formula; system; functional; remark; result
polar Pca2₁ phase of HfO₂ with 18.8 cat.% Ce; zero stress, single Hf₂₆Ce₆O₆₄ SQS, homogeneous polarization switching via the tetragonal phase; DFT (LDA); not checked against measurements; "switching barrier 28.1 meV per formula unit; energy of the reversed state relative to the start, with the dopants left in place 1.6 meV per formula unit; spontaneous polarization (half the charge switched along c) 46.3 μC/cm²"
the reaction SiF3* → SiF2* + F* on Si-terminated IrSi(011) (axes b < a < c); -; optB88-vdW//rev-vdW-DF2; the same calculation in rev-vdW-DF2 missed its lab check; activation barrier from the adsorbed reactant 0.25 eV